Calculated properties

With RPBE on r2SCAN geometries, we obtain for Be_Ta substitutional defect in amorphous Ta₃₉Al₁₄N₄₇ (mean of the per-site values) (remark: not checked against measurements; a learned potential made the glass; only 2 sites gave a value; sites were chosen for an easy hop of the host's atom) an Em into a neighbouring V_Ta of 0.27 eV.